TASK gives rhombohedral indium gallium aluminum nitride In3GaAl2N6 (#146) a calculated widest gap near the Fermi level of 1.795 eV and a calculated gap between filled and empty levels of 1.795 eV.